Simulation summary

CsPH₂ (Cmcm, #63) | r2SCAN meta-GGA | crystal density: 3.06 g cm⁻³ | energy relative to the most stable decomposition products: -48 meV atom⁻¹ | crystal binding energy relative to isolated atoms: 2.56 eV per atom
GaMn₂YGe (I4mm, #107) | r2SCAN meta-GGA | crystal density: 6.25 g cm⁻³ | energy relative to the most stable decomposition products: -26 meV atom⁻¹ | crystal binding energy relative to isolated atoms: 4.02 eV per atom | DOS at the Fermi level: 0.44 per eV per atom